Calculated properties

Mg5Al2Te8 (I-4m2)
functional: DFT-HSE06
calculated electronic band gap: 2.3 eV